Calculated properties

Compound & Space group & System & Method & Remark & Result \\
\hline
alpha-Al2O3 & R-3c & Ge on Al's site next to interstitial H & HSE & - & M$_{tot}$ (q = +2) 0 μ_B; M$_{tot}$ (q = 0) 0 μ_B; M$_{tot}$ (q = -1) 1 μ_B; M$_{tot}$ (q = -2) 0 μ_B \\
SrCuAs & P63/mmc & interstitial As & HSE & further charges may be stable & (0/-) level relative to the valence band maximum 0.00 eV; (0/-) level's depth below the conduction band minimum 0.54 eV \\
Cu$_2$MgGeTe$_4$ & I$\bar{4}$2m & (001) surface, terminated by a half layer of Cu, with 2 Te beneath, from the bulk band edges & r2SCAN+rVV10 & - & ionization potential (IP) 4.7 eV \\
ordered Mg$_{0.125}$Zn$_{0.875}$O & Cm & point defect N$_\text{O}$, Wyckoff position 2a (0.28, 0, 0.67) & r2SCAN with HSE06 band edges & - & ZPL for capture of a valence-band hole (initial charge state -1) 1.71 eV; relaxation energy for hole capture in charge state -1 0.45 eV; mean phonon energy E$_{ph}$ for capture of a hole by the -1 charge state 45 meV; S (Huang–Rhys, lower bound) for h⁺ capture at q = -1 10.1; classical hole capture barrier (q = -1) 0.88 eV; emission maximum assuming radiative hole capture by a center of charge -1 1.26 eV \\
orthorhombic SiS2 & Ibam & (100) surface, ending in S over Si, from the bulk band edges & HSE & - & ionization potential (IP) 6.9 eV \\
monoclinic hafnium oxide & - & point defect S$_\text{O}$ & HSE & S_O(+8) may not be converged & M$_{tot}$ (q = +8) 0 μ_B \\
AgPuCl$_4$ & C2/m & - & r2SCAN+rVV10 & - & distance between the nearest plutonium and chlorine atoms 2.68 Å; distance between the nearest silver and chlorine atoms 2.74 Å \\
Mn$_2$CoAl$_3$ & P4/mmm & (103) surface, MnAl-terminated, with CoAl beneath & r²SCAN & - & direction-averaged surface stress (tensile positive) 0.8 N/m \\